compound; case; theory; remark; NQCC C_Q for Ga-71 [MHz]; quadrupolar asymmetry
amorphous phase of InGaZnO4 (270 K/ps quench); "Ga atom (bonded to 4 O; 2.28 Å from the defect) at interstitial H (charge -1; as H on metal; nearest metals Ga at 1.6 Å, Ga at 2.3 Å, In at 2.5 Å, Ga at 3.0 Å and Ga at 3.2 Å)"; r2SCAN meta-GGA; "such values missed their lab check; a learned potential made the glass; usually not the lowest form at this charge"; 24.0; 0.58